Formula  Symmetry  Method  Result
Na₂Mn₂O₃  P4₃2₁2, #96  r2SCAN+U  elastic modulus c11 116 GPa; elastic modulus c12 51.5 GPa; elastic modulus c13 56.3 GPa; elastic modulus c33 97.0 GPa; elastic modulus c44 32.4 GPa; elastic modulus c66 16.1 GPa
Y₃FeSe  P2₁/m, #11  r2SCAN  elastic modulus c46 5.5 GPa
La₃In₄Ga₂  C2/m, #12  r2SCAN  elastic modulus c46 -3.0 GPa
CaMg₂F₆  C2/m, #12  r2SCAN  elastic modulus c11 105 GPa; elastic modulus c12 43.2 GPa; elastic modulus c13 54.5 GPa; elastic modulus c22 172 GPa; elastic modulus c23 32.5 GPa; elastic modulus c33 117 GPa